First-principles data

## tetragonal TaRh4Al5 (space group #123), point defect Co_Al (site 1 of 3), 1 in 20
PBEsol+DMFT results
long-time d-shell moment in the paramagnet (maximum over sites): 1.874 μB
largest instantaneous d-electron local moment: 1.964 μB

## Mo4Ru5Rh3Co4 (space group Fmm2)
HSE results
volume per atom: 12.9 Å^3/atom

## LaZrNi4Ga2 (space group P-6m2), Fe substituting for Ni (10-fold site), 6.25% Fe
HSE results
average DOS within approximately ±0.4 eV of the Fermi level: 0.483 states/eV per atom

## monoclinic Hf2Nb16C15 (space group #12), middle pair
PET-OMAD-S (machine-learned potential) results
E(pair) − E(isolated defects): 0.041 eV

## Sb4SeTe5 (space group Cm), Br substituting for Te (site 3 of 5), 1 in 15
rVV10 results
remark: doubtful
ΔE_sub: -0.77 eV

## anti-Ruddlesden-Popper Sr4Sb2O (space group I4/mmm)
GGA-PBEsol results
volume per atom: 29.8 Å^3/atom

## hexagonal Hf6InPb (space group #187)
TM results
average DOS within approximately ±0.4 eV of the Fermi level: 0.767 states/eV per atom

## monoclinic HfV2O6 (space group #12)
HSE results
a-axis length: 10.41 Å
length of lattice vector b: 3.388 Å
lattice parameter c: 7.019 Å
ρ_calc: 5.090 g/cm³
average nearest-neighbour interatomic distance: 1.810 Å
β (conventional cell): 97.16 deg

## trigonal Nb2W4Mo3(0001) (space group #164), 8.2 Å film
HSE results
average DOS within approximately ±0.2 eV of the Fermi level: 0.552 states/eV per atom

## MgCd2S3 (space group Immm), (010) surface, 10.7 Å film
rev-vdW-DF2 results
CBM depth below vacuum: 4.57 eV

## tetragonal Ti3Cu2Ga(110) (space group #123), 7.9 Å film
vdW-DF3-opt1 results
electron work function: 4.13 eV

## KICl2 (space group C2/c), (001) surface, 17.3 Å film
SG4 results
CBM depth below vacuum: 3.77 eV

## orthorhombic TiMo(100) (space group #59), 6.6 Å film
r²SCAN results
theoretical VBM–CBM gap: 0.00 eV

## In3Al2N4As (space group R3m), (11-20) surface, 7.0 Å film
PET-MAD-S 1.6 (machine-learned potential) results
surface energy: 0.98 J/m²

## rhombohedral Mg4Rh3Ni (space group #166), neutral point defect V_Rh (8-fold site), 32-atom cell
HSE results
average DOS within approximately ±0.4 eV of the Fermi level: 0.355 states/eV per atom

## monoclinic HfZr7N8 (space group #12), point defect Se_N (site 4 of 4), 1 in 24
MGGAC results
average DOS within approximately ±0.4 eV of the Fermi level: 0.332 states/eV per atom

## tetragonal Ta5Nb2(001) (space group #139), 11.5 Å film
r²SCAN results
surface energy: 2.42 J/m²

## monoclinic NiTl2PbO6 (space group #5), neutral point defect V_Tl, 30-atom cell
GGA-PBEsol results
remark: doubtful: the cell isn't fully relaxed
average DOS within approximately ±0.4 eV of the Fermi level: 0.408 states/eV per atom
spin polarization ratio near the Fermi energy: -65.67 %
total magnetization of the cell: 3.017 μB
maximum spin magnetic moment on a single atom: 0.641 μB

## trigonal Ga7AlN5P3 (space group #156), point defect As_N (site 5 of 5), 1 in 15
GGA-PBEsol results
average DOS within approximately ±0.4 eV of the Fermi level: 0.050 states/eV per atom

## cubic SrIrSi (space group #198), point defect Ge_Si, 1 in 8
optPBE-vdW results
remark: doubtful: it includes the strain energy of another functional's geometry
ΔE_sub: 0.31 eV

## orthorhombic NbPd2(010) (space group #71), 7.8 Å film
HSE results
electron work function: 4.20 eV

## monoclinic MgMnBi2S4Cl2(010) (space group #12), 3.8 Å film
HSE results
remark: not the ground state
average nearest-neighbour interatomic distance: 2.447 Å
film thickness (nucleus to nucleus): 2.935 Å
shortest interatomic contact: 2.315 Å

## monoclinic LaAgCu (space group #12)
GGA-PBEsol results
lowest ω_opt(Γ) (< 0 if imaginary): 62.38 1/cm

## YSc2H3I6 (space group Cm)
r²SCAN results
theoretical VBM–CBM gap: 2.45 eV